Computed values

Within r2SCAN+rVV10, the band of the antisymmetric C-H stretch of CH3 bonded to C (5 modes per cell) at the reacting site before the step O-H* + O-Hf(NEtMe)3* → (O)2Hf(NEtMe)2* + HNEtMe (earlier: Hf(NEtMe)4 binds at O-H and loses NEtMe as HNEtMe) on amorphous SiO2 surface carrying 4.1 × 10¹⁴ OH/cm² (cell area 1.5 nm²) (remark: such values missed their lab check in r2SCAN+rVV10; one small patch, and a learned potential made the glass) is found to have an ω_harm (lowest mode of the band) of 3085 1/cm and a harmonic wavenumber of the highest mode in the band of 3112 1/cm.

Within r2SCAN+rVV10, the band of the Si-H stretch of SiH2 bonded to Cl and Si (2 modes per cell) at the reacting site before the step SiH2Cl* → SiH* + HCl(g) (at two bonded surface atoms (Si-SiH2Cl and Si-H)) on otherwise H-covered Si(110) (1.3 nm² cell) is found to have an ω_harm (lowest mode of the band) of 2210 1/cm and a harmonic wavenumber of the highest mode in the band of 2242 1/cm.